[PBEsol + Landauer transport] N at the Σ5 (310)[001] symmetric tilt grain boundary in bcc W, interstitial, 3.15 solute atoms per nm² (remark: the same calculation in r2SCAN missed its lab check on pure metals' clean boundaries; the solute changed the boundary's structure; may not be converged): solute-induced increase in specific grain boundary resistance = 0.12 fΩ m², specific resistance = 1.15 fΩ m², average electron reflection coefficient = 52.3 %, areal Landauer conductance = 0.4538 ×10¹⁵ S/m²
[PBEsol + Landauer transport] Cl-doped Σ27 (115)[11̄0] symmetric tilt grain boundary in fcc Cu, substitutional at Cu site, 1.0 solute atoms/nm² (remark: the same calculation in r2SCAN missed its lab check on pure metals' clean boundaries; may depend on the cell's size; the solute changed the boundary's structure; may not be converged; the boundary changed form in its last relaxation): solute-induced increase in specific grain boundary resistance = 0.133 fΩ m², specific resistance = 0.255 fΩ m², average electron reflection coefficient = 22.4 %, areal Landauer conductance = 0.8788 ×10¹⁵ S/m²
[r²SCAN + Landauer transport] Mg at the (11-24)[1-100] symmetric tilt grain boundary in hcp Ru, substituting for Ru, 3.1 solute atoms per nm² (remark: this method missed its lab check on pure metals' clean boundaries; may not be converged): solute-induced increase in specific grain boundary resistance = -0.027 fΩ m², specific resistance = 0.716 fΩ m², average electron reflection coefficient = 55.8 %, areal Landauer conductance = 0.7790 ×10¹⁵ S/m²
[LAK + Landauer transport] Ta at the Σ9 (221)[11̄0] symmetric tilt boundary in face-centred cubic Rh, substitutional at Rh site, 1.15 solute atoms/nm² (remark: the same calculation in r2SCAN missed its lab check on pure metals' clean boundaries; may not be converged): solute-induced increase in specific grain boundary resistance = 0.051 fΩ m², specific resistance = 0.448 fΩ m², average electron reflection coefficient = 50.4 %, areal Landauer conductance = 1.126 ×10¹⁵ S/m²
[r²SCAN + Landauer transport] H at the Σ5 (210)[001] symmetric tilt grain boundary in fcc Al, interstitial, 1.12 solute atoms per nm² (remark: this method missed its lab check on pure metals' clean boundaries; may not be converged): solute-induced increase in specific grain boundary resistance = 0.015 fΩ m², specific resistance = 0.452 fΩ m², average electron reflection coefficient = 39.0 %, areal Landauer conductance = 0.8621 ×10¹⁵ S/m²
[PBEsol + Landauer transport] Sn in bcc Mo (at the Σ13 (431)[1̄11] STGB), substitutional at Mo site, 0.99 solute atoms/nm² (remark: the same calculation in r2SCAN missed its lab check on pure metals' clean boundaries; may not be converged): solute-induced increase in specific grain boundary resistance = 0.027 fΩ m², specific resistance = 0.797 fΩ m², average electron reflection coefficient = 49.5 %, areal Landauer conductance = 0.6207 ×10¹⁵ S/m²
[LAK + Landauer transport] Zn replacing Cu at the (211) twin in θ-phase CuAl₂, solute coverage 1.36 atoms/nm² (remark: the same calculation in r2SCAN missed its lab check on pure metals' clean boundaries; may include another fault beside the boundary; may not be converged): solute-induced increase in specific grain boundary resistance = 0.007 fΩ m², specific resistance = 0.955 fΩ m², average electron reflection coefficient = 47.1 %, areal Landauer conductance = 0.4932 ×10¹⁵ S/m²
[PBEsol + Landauer transport] symmetric Σ9 (221)[11̄0] tilt boundary with P-for-Ru substitution in RuAl (CsCl prototype), solute coverage 3.75 atoms/nm² (remark: the same calculation in r2SCAN missed its lab check on pure metals' clean boundaries; the solute changed the boundary's structure; may not be converged): solute-induced increase in specific grain boundary resistance = 0.537 fΩ m², specific resistance = 1.36 fΩ m², average electron reflection coefficient = 65.1 %, areal Landauer conductance = 0.4805 ×10¹⁵ S/m²
[LAK + Landauer transport] substitutional B (Si site) at the (111) twin boundary of NiSi in the MnP structure, solute coverage 2.63 atoms/nm² (remark: the same calculation in r2SCAN missed its lab check on pure metals' clean boundaries; may not be converged): solute-induced increase in specific grain boundary resistance = -0.030 fΩ m², specific resistance = 1.60 fΩ m², average electron reflection coefficient = 49.3 %, areal Landauer conductance = 0.3079 ×10¹⁵ S/m²
[LAK + Landauer transport] Mg replacing Si at the (131) twin boundary of C54-type TiSi₂, 2.74 solute atoms per nm², with a the shortest axis and c the longest (remark: the same calculation in r2SCAN missed its lab check on pure metals' clean boundaries; may not be converged): solute-induced increase in specific grain boundary resistance = -0.13 fΩ m², specific resistance = 1.77 fΩ m², average electron reflection coefficient = 52.7 %, areal Landauer conductance = 0.2971 ×10¹⁵ S/m²
[LAK + Landauer transport] Cu at the Σ9 (114)[11̄0] symmetric tilt boundary in face-centred cubic Ir, substitutional at Ir site, 3.19 solute atoms/nm² (remark: the same calculation in r2SCAN missed its lab check on pure metals' clean boundaries; a lower structure may exist; may not be converged): solute-induced increase in specific grain boundary resistance = 0.055 fΩ m², specific resistance = 0.625 fΩ m², average electron reflection coefficient = 55.8 %, areal Landauer conductance = 0.8924 ×10¹⁵ S/m²
[LAK + Landauer transport] substitutional Ag on Al sites at the Σ3 (111)[11̄0] STGB in CsCl-structured NiAl, solute coverage 1.76 atoms/nm² (remark: the same calculation in r2SCAN missed its lab check on pure metals' clean boundaries; may not be converged): solute-induced increase in specific grain boundary resistance = 0.096 fΩ m², specific resistance = 0.814 fΩ m², average electron reflection coefficient = 46.7 %, areal Landauer conductance = 0.5742 ×10¹⁵ S/m²